Calculated properties

Ti2SiGe3 (space group C2) by PET-MAD-S 1.6 (machine-learned potential) => TiSi2–TiGe2 mixing energy (Fddd endmembers as reference) 18.12 meV atom⁻¹